DFT results

With PET-OMat-S (machine-learned potential), we obtain for cubic Sn3Rh4Nb4Sb (P-43m) (-1% biaxial strain in the (111) plane) a lowest zone-centre optic mode frequency (negative when imaginary) of 93.51 1/cm.

Calculations on monoclinic SnSr2I6 (C2/m) with rVV10 (remark: without LO-TO splitting) yield a highest Γ-point phonon frequency of 142 1/cm.

With LDA (VWN), we obtain for Ga3P2As (P3m1) (-2.25% biaxial strain in the (0001) plane, other dimensions held) a calculated E_g^dir of 1.302 eV.

With PBEsol+U, we obtain for trigonal Zn2Cd2S3Te (P3m1) a calculated VBM–CBM gap of 0.00 eV.

Calculations on Mg2C (Fm-3m) (+3% biaxial strain in the (001) plane, other dimensions held) with r²SCAN yield a strain energy per atom of 20.78 meV atom⁻¹ and an avg. in-plane stress (+ = tension) of 7.843 GPa.

Calculations on orthorhombic In4AsSb3 (Pmm2) (-2% biaxial strain in the (001) plane) with PET-OMat-S (machine-learned potential) yield a lowest zone-centre optic mode frequency (negative when imaginary) of 33.88 1/cm.

Calculations on tetragonal Cu3Rh2 (I4/mmm) with GGA-PBEsol yield a lowest zone-centre optic mode frequency (negative when imaginary) of 96.78 1/cm.

Calculations on tetragonal ScSrBa2 (P4mm) with r²SCAN yield a formation energy of 0.24 eV atom⁻¹.

Calculations on B2Al2PAs3 (Cm) with GGA-PBEsol yield a hole effective mass (harmonic mean over directions) of 0.309 m₀, a G_H of 62.69 GPa, an isotropic Young's modulus in the Voigt–Reuss–Hill (VRH) scheme of 154.2 GPa, a Poisson's ratio from the Hill-averaged bulk and shear moduli of 0.230 and a calculated Vickers hardness (empirical relation) of 9.466 GPa.

With HSE06+D3(BJ), we obtain for NaGaSTe (P-3m1) (on the lattice of InGaSTe) a calculated VBM–CBM gap of 0.00 eV.

Calculations on monoclinic InKS (P2_1/m) with r²SCAN yield a formation energy of -0.89 eV atom⁻¹.

Calculations on HfTi3Mo2Pt2 (I4mm) with GGA-PBEsol yield a formation energy of -0.61 eV atom⁻¹.